Computed values

α-cristobalite SiO₂(101) with single silanols (one OH per surface Si) at 4.9 per nm², reaction O-SiH2(NHtBu)* + H2O → O-SiH2(OH)* + tBuNH2 (co-reactant's ligand exchange; following O-H* + SiH2(NHtBu)2 → O-SiH2(NHtBu)* + tBuNH2; the grafted Si is bonded to one O of the surface), 1.63 nm² surface cell / RPBE//r2SCAN+rVV10 (remark: not checked against measurements) / E_ads before reaction (negative = bound) -0.36 eV / reaction energy from separated reactants to separated products -0.69 eV / E_rxn with the gaseous product still adsorbed, relative to the separated reactants -0.95 eV / energy cost of desorbing the gaseous product from the surface 0.26 eV